formula  space group  case  method  remark  result
Co3RhIr2 (11-20) surface  P3m1  film thickness 5.3 Å  PBEsol  -  mean distance to the nearest neighbour 2.393 Å; distance between the film's outermost nuclei 3.900 Å; shortest distance between two atoms 2.303 Å
W3NbSSe7  Pm  neutral V_Se (site 2 of 7), cell size N_atoms = 24  HSE06  -  density of states within about 0.4 eV of the Fermi level 0.277 states/eV per atom
ordered Na0.5Li0.5TaS2 (11-20) surface  P-3m1  film thickness 8.3 Å  SevenNet-0 (machine-learned potential)  -  surface energy 0.91 J/m²
MgPdGa  Pnma  (100) surface, 8.7 Å film  r2SCAN  -  density of states within about 0.2 eV of the Fermi level 0.437 states/eV per atom
ordered Sn0.3Ge0.3Si0.4  Cm  P_Ge (next to 1 Ge, 1 Si and 2 Sn), 1 in every 9 substituted  PBEsol  -  substitution energy 0.32 eV
ScYAs (100) surface  P4/nmm  film thickness 12.2 Å  HSE06  -  work function 3.41 eV
stannite HgCu2GeS4  I-42m  Ti_Hg, 1 in every 5 substituted  r2SCANh  -  calculated gap between filled and empty levels 0.675 eV
Pt3Cu5  R-3m  neutral Pt vacancy, 32-atom cell  HSE06  -  density of states within about 0.4 eV of the Fermi level 0.360 states/eV per atom
Mn3Si (trimanganese silicide)  R-3m  -  PBEsol  -  bulk modulus 237 GPa
Cs2BrClF12  R-3  -  HSE06  -  calculated band gap 4.85 eV
KFeAs  P4/nmm  Cu substituting for Fe, 1 in 8  mBEEF  -  density of states within about 0.4 eV of the Fermi level 0.552 states/eV per atom; spin polarisation near the Fermi level 16.32 %
RuRh2NiAl4  P4mm  neutral Rh vacancy (8-fold site), 32-atom cell  r2SCAN  -  mean outward shift of the defect site's first shell of neighbours -0.024 Å; largest shift of a host atom 0.035 Å
Hf3SnSe8  P2/m  neutral O interstitial, 24-atom cell, from the pure elements  LDA  doubtful: it includes the strain energy of another functional's geometry  defect formation energy -2.54 eV
GaCuPt2  I4/mmm  -  PBEsol  -  bulk modulus 221 GPa
Pb5Mg2S4Se3  R3m  neutral V_S (site 3 of 4), 42 atoms per supercell, pure elements as reference  HSE06  -  defect formation energy 2.12 eV
Sr2RuCoSi2  P-4m2  neutral Si vacancy, 24-atom cell, from the pure elements  r2SCAN  -  defect formation energy 3.57 eV
ReTl2Cl2Br4 (001) surface  C2/m  film thickness 11.8 Å  PBEsol  not the ground state  calculated band gap 0.46 eV
Ni15CoFe4  P4/mmm  Mn_Fe (site 2 of 2), dopant: Mn, 25%  r2SCAN+rVV10  -  density of states within about 0.4 eV of the Fermi level 0.662 states/eV per atom; spin polarisation near the Fermi level -58.12 %; net spin moment of the cell 25.62 μB; largest spin moment on one atom 3.628 μB
HfNiP2  P4/nmm  -  HSE03  -  density of states within about 0.4 eV of the Fermi level 0.286 states/eV per atom
IrLaGe2Si (100) surface  I4mm  film thickness 6.6 Å  r2SCAN+SOC  -  surface energy 1.14 J/m²
Hg2Ca3As2P2  Cm  -  HSE06  -  volume 23.3 Å³ per atom
ordered In0.8Al0.2P0.6Sb0.4  I-4m2  -  PET-OMat-S (machine-learned potential)  -  elastic constant C44 34.66 GPa; Poisson's ratio (Hill average) 0.278; Vickers hardness (empirical estimate) 3.957 GPa; longitudinal speed of sound in a polycrystal 4.258 km/s; transverse speed of sound in a polycrystal 2.360 km/s; elastic Debye temperature 254.7 K
ZnNbF6  P312  neutral F vacancy, 24-atom cell  r2SCAN+SOC  -  density of states within about 0.4 eV of the Fermi level 0.692 states/eV per atom
AsP  P21/m  Mg_As, 1 in every 16 substituted  HSE06+D3(BJ)  -  calculated gap between filled and empty levels 0.000 eV